Within r²SCAN, Ti3Co4Al in Fmmm, #69 is found to have a density of states within about 0.4 eV of the Fermi energy of 0.418 states/eV per atom, a degree of spin polarisation around EF of 86.08 % and a largest local magnetic moment (spin contribution) of 1.202 μ_B.
Antimony substituting for phosphorus (site 2 of 2) in NaLiFe2P2 in P4mm, #99 (substituted fraction x = 1/8) was studied in LDA, where its density of states within about 0.4 eV of the Fermi energy equals 0.564 states/eV per atom.
Within HSE, silver substituting for thallium in Hf2TlC in P63/mmc, #194 (substituted fraction x = 1/8) is found to have a density of states within about 0.4 eV of the Fermi energy of 0.297 states/eV per atom.
Within HSE, FeCo2Ni in P3m1, #156 is found to have a density of states within about 0.4 eV of the Fermi energy of 0.442 states/eV per atom, a degree of spin polarisation around EF of -49.55 % and a largest local magnetic moment (spin contribution) of 3.186 μ_B.
Within WC, Pb7GaSn in P312, #149 is found to have a density of states within about 0.4 eV of the Fermi energy of 0.451 states/eV per atom.
Nitrogen substituting for carbon (site 4 of 8) in Nb3Si5C8 in P3m1, #156 (4.17% N doping) was studied in r²SCAN, where its density of states within about 0.4 eV of the Fermi energy equals 0.365 states/eV per atom.
Within GGA-PBEsol, CaNb2IrPt in Fmm2, #42 is found to have a density of states within about 0.4 eV of the Fermi energy of 0.735 states/eV per atom, a polycrystalline shear modulus in the Voigt-Reuss-Hill approximation of 50.13 GPa, an E_Hill of 135.1 GPa, a Poisson's ratio (Hill) of 0.347, a longitudinal acoustic velocity (polycrystalline average) of 4.651 km s⁻¹ and a S-wave velocity of the polycrystalline material of 2.249 km s⁻¹.
A neutral interstitial hydrogen atom in Ba2CuGa3Ge4 in P-4m2, #115 (30 atoms per supercell) was studied in HSE12s, where its density of states within about 0.4 eV of the Fermi energy equals 0.242 states/eV per atom.